Computed values

- tetragonal Ag4Au4In [I4/mmm]: r²SCAN In 5p electron count per atom (filled states) 2.6, indium 5p band centre (filled states only, Fermi level at zero) -3.76 eV
- hexagonal Am(CO3)F [P-62m]: r²SCAN O 2p electron count per atom (filled states) 4.7, occupied O 2p band center relative to the valence band maximum -4.52 eV, F 2p electron count per atom (filled states) 5.5, occupied F 2p band center relative to the valence band maximum -5.43 eV